[PBEsol on HSE06 geometries] cubic yttrium(III) oxide, calcium–germanium defect pair (Ca_Y–Ge_Y), charge +1, spin 1/2, on the Y site with 6 O at a mean 2.28 Å and the Y site with 6 O at a mean 2.28 Å, about C1 symmetry, nucleus: Y with 6 O at 2.24 to 2.36 Å, 4.95 Å from the atom with the most spin (remark: the isotropic part lacks core polarization): A_iso(⁸⁹Y) = 0.22 MHz, Y-89 axial HFCC b (A∥ = a_iso + 2b) = -1.11 MHz